Simulation summary

amorphous mixed oxide of indium, gallium and zinc in the atomic proportions 3:1:2, O atom (bonded to 2 In and 1 Zn; to 3 In and 1 Zn without the defect; 2.45 Å from the defect) at an O vacancy (charge +2; the missing O was bonded to 3 In; nearest metals In at 2.5 Å, In at 2.6 Å, In at 3.0 Å, Zn at 3.2 Å and Zn at 3.4 Å); LAK on r²SCAN geometries (remark: such values missed their lab check; a learned potential made the glass); ¹⁷O C_Q 5.13 MHz
isolated Zn adatom at the A-type step (square microfacet) of Cu(111); DFT-PBEsol (remark: the same calculation in r2SCAN+rVV10 missed its lab check on barriers); hopping activation energy on the upper side of the step, on the terrace 0.055 eV; Ed for hopping along the lower side of the step edge 0.278 eV; Ea for step descent by hopping (initial state at the upper step edge) 0.293 eV; additional step-edge barrier for hopping down, taken as descent saddle energy minus terrace saddle energy 0.222 eV; descent saddle-point energy for the exchange mechanism, relative to the upper-edge adsorption site 0.405 eV; saddle-point energy for step descent by exchange relative to the terrace-diffusion saddle point 0.334 eV
AlH3F* + ZrF3* → ZrHF3* + AlH2F* on the Al-terminated (110) surface of D0₂₃ ZrAl3; rev-vdW-DF2; r(Al···H) of the scissile bond in the transition structure 2.02 Å; H-Zr bond length in the transition state (forming bond) 2.72 Å; imaginary frequency of the transition state (magnitude, rigid slab) 253 1/cm; Q_ads^TS (Bader, net) -1.99 e; zero-point energy correction to the forward activation energy -0.07 eV
gas-phase conversion of SnHCl to SnH2 via protonolysis by H2 with release of HCl; transition-state theory with Eckart tunneling on r²SCAN-D4//ωB97X-D3(BJ) (remark: the same calculation in ωB97M-V missed its lab check on rates); decadic logarithm of the reaction rate constant in cm³ per molecule per second at 100 °C in the high-pressure limit -27.3; decadic logarithm of the reaction rate constant in cm³ per molecule per second at 200 °C in the high-pressure limit -23.4; decadic logarithm of the reaction rate constant in cm³ per molecule per second at 300 °C in the high-pressure limit -20.9; decadic logarithm of the reaction rate constant in cm³ per molecule per second at 400 °C in the high-pressure limit -19.3
SiMe3Cl adsorbed on fluorinated rutile GeO2(110), with 5.6 terminal F and 5.6 bridging F per nm², associative (non-dissociative) adsorption at 0.93 nm⁻²; rev-vdW-DF2//r²SCAN+rVV10 (remark: not checked against measurements; depends on the slab's thickness); E_slab+ads − E_slab − E_ads,free -0.39 eV
gas-phase dissociative electron attachment e⁻ + CoCp(NMe3) → Co(NMe3)⁻ (as loosely held pieces) + Cp; r²SCAN-D4//ωB97X-D3(BJ) (remark: not checked against measurements); thermochemical threshold Eth(0 K) 3.36 eV
gas-phase dissociative ionization e⁻ + YCl3(PMe3) → YCl2(PMe3) + Cl⁺ + 2 e⁻; r²SCAN-D4//ωB97X-D3(BJ) (remark: not checked against measurements); thermochemical threshold Eth(0 K) 18.78 eV
O vacancy near the interface of SiO2 on relaxed Si0.25Ge0.75(001), 0.1 Å into the Si0.25Ge0.75 from interface 1, total charge +1, reaction: Si-H-Si → Si-Si + H on a nearby anion; HSE06 + transition-state theory with a kT/h prefactor (remark: one path at one site in one model; the products have a lower arrangement; not checked against measurements); log10 of the backward rate constant in s⁻¹, including ZPE correction, at 125 °C -0.8; log10 of the backward rate constant in s⁻¹, including ZPE correction, at 400 °C 5.1
monoclinic HfO2 [P21/c], Nb on Hf's site next to interstitial H, in its lowest form at each charge; DFT (r2SCAN) (remark: not checked against measurements); relaxation volume of the defect with charge +1, electron chemical potential at the VBM -1.4 Å3; relaxation volume in charge state +1 with the Fermi level at the conduction band minimum -0.5 Å3
TaN [Fm-3m], free-standing 0.78 nm diameter [110] nanowire, 14 atoms per repeat, as Ta7N7; DFT (r2SCAN) (remark: magnetic here, unlike the bulk, perhaps spuriously); mean relative bond-length change Δd/d0 on relaxing the ideal bulk-truncated structure -2.0 %; maximum wire width measured from nucleus to nucleus 7.0 Å
T-phase (P4mm) PbZr0.5Ti0.5O3 (001) layer between two grounded Ag (001) contacts, 16 cation planes thick, ending in (Zr,Ti)O2 below and PbO above, ordered alloy, fcc Ag strained to fit the film, single domain, polarized away from the top interface, planes counted from the interface that the polarization points away from; r²SCAN+rVV10 (remark: not checked against measurements; an interface reacted); Fermi-level density of states of cation layer 7 2.5e-06 per eV per cation; Fermi-level density of states of cation layer 8 1.7e-06 per eV per cation; Fermi-level density of states of cation layer 9 6.7e-07 per eV per cation; Fermi-level density of states of cation layer 10 2.2e-05 per eV per cation; Fermi-level density of states of cation layer 11 6.2e-06 per eV per cation; Fermi-level density of states of cation layer 12 0.00043 per eV per cation
reaction 3 RhCl(PF3)2(g) + 11/4 Si2H6(g) → Rh3Si4(s) + 6 PF3(g) + 3/2 SiCl2(g) + 33/4 H2(g); r²SCAN+rVV10//rev-vdW-DF2 (remark: this method missed its lab check, putting depositions too far uphill); reaction energy (electronic) -5.03 eV; Gibbs reaction energy at 200 °C, all gases at 1 bar each -11.40 eV; Gibbs reaction energy at 300 °C, all gases at 1 bar each -12.57 eV; Gibbs reaction energy at 400 °C, all gases at 1 bar each -13.74 eV
zinc-blende GaAs [F-43m], Ga on As's site next to a vacancy of As, charge +2, spin 1/2, about Cs symmetry, nucleus: Ga with 1 Ga at 2.45 Å and 3 As at 2.47 to 2.50 Å, 2.45 Å from the atom with the most spin; hybrid DFT (HSE06) (remark: probably depends on the cell's size; the isotropic part lacks core polarization); smallest-magnitude principal value of the ⁶⁹Ga hyperfine tensor -42.8 MHz; ⁶⁹Ga A-tensor eigenvalue of intermediate magnitude -44.5 MHz; gallium-69 hyperfine parameter along the principal axis of strongest coupling -45.1 MHz
N diffusion in bulk hcp Ti; DFT-PBEsol (remark: the same calculation in r2SCAN missed its lab check); Q (formation + migration) 2.39 eV
cubic diamond (C), (Ge_C + V_C) complex, charge 0, spin 1, about D3d symmetry, nucleus: C with 4 C at 1.51 to 1.56 Å, 1.51 Å from the atom with the most spin, mean of 12 alike; hybrid DFT (HSE06); A(¹³C) principal value (smallest in magnitude) -2.11 MHz; ¹³C hyperfine principal value A2 (intermediate in magnitude) -4.13 MHz; ¹³C hyperfine principal value Azz (largest in magnitude) -4.94 MHz; core spin-polarisation contribution to the ¹³C Fermi contact term -0.42 MHz
dimerized Si0.5Ge0.5(100)-(2×1) with all dimer atoms singly capped by hydrogen, etch step (*Ge)(*GeH)(*Si)SiH + Cl2(g) → (*Ge)(*GeH)SiHCl + *SiCl (Cl2 breaking the Si-Si back bond), silicon atom with starting bonds of 1.49 Å to hydrogen, 2.36 Å to silicon and 2.40 and 2.45 Å to germanium, losing the 2.36 Å bond, 1.22 nm² simulation cell; r²SCAN+rVV10 (remark: one random arrangement of the alloy); new silicon–chlorine bond length in the product, shorter of two 2.07 Å; new Si–Cl bond length in the final state, longer of the two 2.11 Å
amorphous mixed oxide of indium, gallium and zinc in the atomic proportions 2:1:3, Zn atom (bonded to 4 O; 3.26 Å from the defect) at an O vacancy holding one H (charge -1; as H on metal; the missing O was bonded to 1 In and 2 Zn; nearest metals Zn at 1.2 Å, In at 1.8 Å, Zn at 2.0 Å, Zn at 3.2 Å and Zn at 3.3 Å); DFT (r2SCAN) (remark: not checked against measurements; a learned potential made the glass; it may ionize in a larger cell; metals trap two of the electrons, and in HSE06 such forms are almost never as stable as charge +1; without the cell's charged background, about 0.2 eV higher per unit of positive charge; with the core hole its sign may differ); Zn 1s binding energy shift in the initial-state approximation, relative to the Zn mean in the pristine film 0.27 eV; initial-state contribution to the Zn 1s binding energy shift, referenced to the same atom with no defect present -0.04 eV
cubic rocksalt (B1) Al0.67Sc0.33N with magnesium and hafnium substituting 4.17% and 4.17% of the cations, respectively, fully relaxed, single Al28Sc16Hf2Mg2N48 SQS; DFT (r2SCAN) (remark: the same calculation in r2SCAN+rVV10 missed its lab check); relative energy with respect to the wurtzite phase 109.9 meV per formula unit
cristobalite-like GeSe2 [I-42d], I on Se's site; r²SCAN+rVV10 with HSE06 band edges (remark: such peaks were too low in GaN; this method missed its lab check on levels); PL band maximum ħω_max for radiative capture of a VBM hole in charge state -1 0.92 eV
clean Ta(110), ordered monolayer of the carboxylic acid C12H24O3 (R-COOH → RCOO* + ½ H2, R = 11-hydroxyundecyl), areal density 4.35 nm⁻², 1-molecule supercell; r²SCAN+rVV10 on rev-vdW-DF2 geometries (remark: not checked against measurements; a carboxylate has bent over, and binds through its carbon too); SAM formation energy per molecule vs the unfunctionalized surface and gas-phase precursor (negative if exothermic) -4.64 eV
wurtzite GaN, (As_N + As_N) complex, spin magnetic moments of 1 and 0 μB in charge states +1 and 0, respectively; hybrid DFT (HSE06) (remark: such values missed their lab check); reorganisation energy λ for q = +1, starting at the q = 0 equilibrium geometry 0.54 eV; Huang–Rhys factor in charge state +1, starting from the geometry of charge state 0 21; effective mode energy in charge state +1, one-dimensional +1/0 configuration coordinate 21 meV; reorganisation energy λ for q = 0, starting at the q = +1 equilibrium geometry 0.64 eV; Huang–Rhys factor in charge state 0, starting from the geometry of charge state +1 23; effective mode energy in charge state 0, one-dimensional +1/0 configuration coordinate 23 meV
clean diamond (001) 2x1, neutral As atom on C's site, 1.01 nm² supercell; r²SCAN+rVV10 (remark: a carrier lies partly on the slab's underside; the reference's carrier lies at the surface, so it depends on that one's depth); mean bond length of As to its host neighbors in the third layer, inter-row site 1.81 Å; mean bond length of As to its host neighbors in the fourth layer, inter-row site 1.81 Å; average As–host bond length for As in the sixth atomic layer 1.77 Å
S/InAs(110) (single adatom, bare surface); r²SCAN+rVV10; dTS(ad–As), shortest, lowest-barrier hop 2.17 Å; elevation above the unadsorbed surface's outermost atom at the activated state of the easiest hop 1.42 Å; Bader charge at the transition state for the most favourable hop -0.71 e; adatom local spin magnetic moment, magnitude, by Hirshfeld analysis at the saddle of the minimum-barrier hop 0.00 μB
Si vacancy with added H near the interface of HfO2/SiO2 on Si(001), 3.0 Å deep in Si, interface 1, top SiO2/Si(001) interface; DFT (r2SCAN) (remark: one site in one model; a nearby site is lower; a lower state of another sort isn't counted; not checked against measurements); passivation reaction energy ΔEr (products minus reactants, H2 molecules as the atom reservoir, EF at mid-gap of Si) -0.99 eV
α-cristobalite SiO2(101) surface with 4.9 single silanol groups/nm², reaction B-O-H* + InMe3 → B-O-InMe2* + CH4 (next cycle's ligand exchange; following O-H* + BCl3 → O-BCl2* + HCl and then O-BCl2* + H2O → O-BCl(OH)* + HCl and then O-BCl(OH)* + H2O → O-B(OH)2* + HCl; the grafted B is bonded to one O of the surface), cell area 1.63 nm²; rev-vdW-DF2//r²SCAN+rVV10 (remark: r2SCAN+rVV10 missed its lab check on barriers); energy barrier relative to the adsorbed reactants 0.60 eV; transition state energy ETS referenced to the non-interacting reactants -0.10 eV; overall barrier height including desorption, max(Ej − Ei) over all states i and later states j 0.60 eV
amorphous mixed oxide of indium, gallium and zinc in the atomic proportions 1:3:6, Zn atom (bonded to 4 O at 1.91 to 2.01 Å), non-defective cell, melt-quench realization 7; LAK on r²SCAN geometries (remark: such values missed their lab check; a learned potential made the glass); zinc-67 quadrupolar coupling C_Q -15.5 MHz
β-Si3N4(0001) slab terminated by 6.0 NH2 and 6.0 NH per square nanometer of surface, C atom (in a molecule with no bond to the surface; bonded to 2 H, N and C) of intact adsorbed (3-aminopropyl)triethoxysilane, adsorbate coverage of 0.67 per nm²; PBEsol ΔSCF on r²SCAN+rVV10 geometries (remark: its lab check passed, but had no case like this); C 1s binding energy (referenced to the vacuum level of the adsorbate-free surface, calibrated to one measured line) 289.97 eV
O-site F dopant in a-InGaZnO4, fourfold-coordinated O site, originally 1.97 Å from Zn, 2.01 Å from Ga, 2.11 and 2.54 Å from two In; DD-PBE0 (remark: a learned potential made the glass; not checked against measurements; one site in one model); Fermi level, counted upwards from the conduction band minimum, at which the ion takes two electrons and parts into a neutral O vacancy and a distant ion (charge +1) 0.11 eV
N2H4 on CH2CHCH2-precovered Mo(321) (2.7 CH2CHCH2/nm²), supercell area of 1.11 nm²; optB88-vdW//rev-vdW-DF2 (remark: the same calculation in rev-vdW-DF2 missed its lab check on clean surfaces; the layer rearranges into a higher form than its reference, and a lower one may exist); chemisorption or physisorption energy (negative if bound) -1.31 eV; weakening of adsorption relative to the clean surface (positive if weaker) 0.54 eV
CuAu-I ordered In0.5Ga0.5As, (Te_As + Zn_Ga) complex, In and Ga in alternate (001) planes (the real alloy is mostly random), charge 0, atom: In with 3 As at 2.60 to 2.61 Å and 1 Te at 2.83 Å, 2.8 Å from the defect; DFT (r2SCAN); ground-state Bader charge of In 0.70 e; Bader charge difference Δq of In (defective minus pristine crystal) -0.01 e
a-Ga-Zn-O (cation ratio Ga:Zn = 1:2), O atom (bonded to 5 Zn; to 4 Zn without the defect; 2.49 Å from the defect) at interstitial H (charge -1; as H on metal; nearest metals Zn at 1.6 Å, Zn at 1.7 Å, Zn at 2.0 Å, Zn at 2.7 Å and Zn at 3.4 Å); HSE06 on r²SCAN geometries (remark: such values missed their lab check; a learned potential made the glass; usually not the lowest form at this charge; the sign means little, as η is near 1); ¹⁷O C_Q -1.22 MHz
an O vacancy with added F near the interface of amorphous La2O3 on amorphous SiO2, 1.8 Å into the amorphous La2O3 from interface 1; DFT (r2SCAN) (remark: one site in one model; shallow levels aren't counted; includes a wider rearrangement of the stack); q(EF = E_VBM), a-La2O3 3 e; defect charge state with the Fermi level at the conduction band edge of amorphous La2O3 -1 e